First-principles data

| crystal | case | functional | remark | result |
|---|---|---|---|---|
| single quintuple layer of Ga2S2Se in the α-In2Se3 type with S-Ga-S-Ga-Se atomic sheets from the bottom | centred-middle-anion AbCaB stacking, both metals sixfold, clamped to the polar lattice, referenced to the polar form with its fourfold metal below | r²SCAN | not checked against measurements | relative energy (polar phase set to zero) 587.08 meV per 5-atom cell |
| monolayer of AlGaTe3 adopting the α-In2Se3 structure, layer sequence Te–Ga–Te–Al–Te from top to bottom | the polar form is the one with its fourfold metal below, in a form with sixfold metals and the middle anion off-centre, on the polar form's lattice | GGA-PBEsol | not checked against measurements; rough, as the gap is nearly or fully closed; the gap closes away from the polar form, so it's sensitive to the k-mesh; the polar form is unstable | relative energy (polar phase set to zero) -107.77 meV per 5-atom cell |
| an α-In2Se3-type monolayer of GaInS2Se (S-Ga-Se-In-S from the bottom) | the polar form is the one with its fourfold metal below, in a form with sixfold metals and the middle anion centred (AbCaB), on its own relaxed lattice | GGA-PBEsol | not checked against measurements | relative energy (polar phase set to zero) 205.79 meV per 5-atom cell |
| α-In2Se3-type Al2SeTe2 monolayer ordered Se-Al-Te-Al-Te upward | the polar form is the one with its fourfold metal below, lowest form kept from a search in a 1×1 cell, on the polar form's lattice, space group P3m1 | r2SCAN+rVV10 | not checked against measurements; only roughly relaxed, and may have returned to the polar or another known form | relative energy (polar phase set to zero) -9.00 meV per 5-atom cell; magnitude of the potential step across it 1.36 V; thickness from atomic positions (z_max − z_min) 6.68 Å |
| α-In2Se3-type AlInS2Se monolayer, atomic planes S/Al/Se/In/S from bottom to top | centred-middle-anion AbCaB stacking, both metals sixfold, clamped to the polar lattice, referenced to the polar form with its fourfold metal below | GGA-PBEsol | not checked against measurements | relative energy (polar phase set to zero) -21.92 meV per 5-atom cell |
| an α-In2Se3-type monolayer of In2S2Se (S-In-S-In-Se from the bottom) | the polar form is the one with its fourfold metal below, in a form that is polar, but stacked as AbBaC, on the polar form's lattice | r2SCAN+rVV10 | not checked against measurements | relative energy (polar phase set to zero) 5.47 meV per 5-atom cell |
| α-In2Se3-type AlInSe2Te monolayer, atomic planes Se/Al/Te/In/Se from bottom to top | reference: polar form with bottom tetrahedral metal, reversed-polarization form at its own equilibrium lattice constant | GGA-PBEsol | not checked against measurements; rough, as the gap is nearly or fully closed; the gap closes away from the polar form, so it's sensitive to the k-mesh; the polar form is unstable | relative energy (polar phase set to zero) -167.66 meV per 5-atom cell |
| α-In2Se3-type GaInSSe2 monolayer, atomic planes Se/Ga/S/In/Se from bottom to top | the polar form is the one with its fourfold metal below, lowest form kept from a search in a 1×1 cell, on the polar form's lattice, space group P3m1 | r2SCAN+rVV10 | not checked against measurements; only roughly relaxed, and may have returned to the polar or another known form | relative energy (polar phase set to zero) 9.00 meV per 5-atom cell; magnitude of the potential step across it 1.52 V; thickness from atomic positions (z_max − z_min) 6.28 Å |
| monolayer Al2Se3 in the α-In2Se3 structure | in a form that is polar, but stacked as AbBaC, on the polar form's lattice | LDA | not checked against measurements | relative energy (polar phase set to zero) 2.31 meV per 5-atom cell |
| an α-In2Se3-type monolayer of Ga2Te3 | in a form with sixfold metals and the middle anion centred (AbCaB), on the polar form's lattice | r2SCAN+rVV10 | not checked against measurements; the gap closes away from the polar form, so it's sensitive to the k-mesh; the polar form is unstable | relative energy (polar phase set to zero) 421.08 meV per 5-atom cell |
| α-In2Se3-type AlGaSe2Te monolayer, atomic planes Se/Al/Te/Ga/Se from bottom to top | the polar form is the one with its fourfold metal below, lowest form kept from a search in a 1×1 cell, on the polar form's lattice, space group P3m1 | r2SCAN+rVV10 | not checked against measurements; rough, as the gap is nearly or fully closed; the gap closes away from the polar form, so it's sensitive to the k-mesh; the polar form is unstable; only roughly relaxed, and may have returned to the polar or another known form | relative energy (polar phase set to zero) -357.00 meV per 5-atom cell |
| monolayer Al2SSe2 in the α-In2Se3 structure with atomic sequence Se–Al–S–Al–Se from bottom to top | in a form with sixfold metals and the middle anion off-centre, on its own relaxed lattice | GGA-PBEsol | not checked against measurements | relative energy (polar phase set to zero) 75.39 meV per 5-atom cell |
| α-In2Se3-type Ga2SSe2 monolayer ordered S-Ga-Se-Ga-Se upward | reversed form (fourfold metal above) on the polar form's lattice, polar form being the one with its fourfold metal below | LDA | not checked against measurements; the gap closes away from the polar form, so it's sensitive to the k-mesh | relative energy (polar phase set to zero) 32.00 meV per 5-atom cell |
| an α-In2Se3-type monolayer of In2SeTe2 (Se-In-Te-In-Te from the bottom) | the polar form is the one with its fourfold metal below, in the reversed form with its fourfold metal above, on the polar form's lattice | r2SCAN+rVV10 | not checked against measurements | relative energy (polar phase set to zero) 13.30 meV per 5-atom cell; voltage of the top-side vacuum with respect to the bottom-side vacuum 1.357 V |
| α-In2Se3-type AlGaSSe2 monolayer, atomic planes Se/Al/S/Ga/Se from bottom to top | AbBaC-stacked and polar, strained to the lattice of the polar form, which has its tetrahedral metal below | r2SCAN+rVV10 | not checked against measurements; the polar form has no barrier to reversal | relative energy (polar phase set to zero) 1.85 meV per 5-atom cell |
| monolayer Al2Te3 in the α-In2Se3 structure | in a form with sixfold metals and the middle anion off-centre, on the polar form's lattice | r2SCAN+rVV10 | not checked against measurements | relative energy (polar phase set to zero) 141.88 meV per 5-atom cell |